First-principles data

Within RPBE, a single Mo adatom on the Cu(111) surface whose outermost layer is one-quarter Ru (remark: the same calculation in r2SCAN+rVV10 missed its lab check on metal adatoms; the adatom is metastable, as it's lower once it enters or rearranges the surface; the slab's magnetism may be an artefact; the added element's arrangement is assumed) is found to have an energy of adsorption from the free atom (negative for stable adsorption) of -3.583 eV.